{"formula": "cubic Ir(100) covered by orthorhombic CaZrO₃(100)", "xc": "r2SCAN+rVV10", "remark": "this method missed its lab check", "static dielectric constant ε_⊥ of the film perpendicular to its plane": 27.8}
{"formula": "cubic In₂O₃(110) covered by bcc Na(110)", "xc": "r2SCAN+rVV10", "remark": "this method failed a lab check: work of separation", "ideal work of separation [J/m2]": 1.63}
{"formula": "tetragonal ZnP₂(001) covered by tetragonal TiAl₃(001)", "xc": "r2SCAN+rVV10", "smallest cross-interface atomic separation [Å]": 2.39, "interfacial dipole shift [eV]": 0.26}
{"formula": "La0.5Y0.5ScO3/BaSn0.25Ti0.75O3 on BaSn0.25Ti0.75O3(001)", "xc": "a dielectric-dependent hybrid + SOC", "barrier height for holes going from La₀.₅Y₀.₅ScO₃ to BaSn₀.₂₅Ti₀.₇₅O₃ [eV]": -0.130, "calculated energy gap of La₀.₅Y₀.₅ScO₃ [eV]": 6.244, "calculated energy gap of BaSn₀.₂₅Ti₀.₇₅O₃ [eV]": 3.471}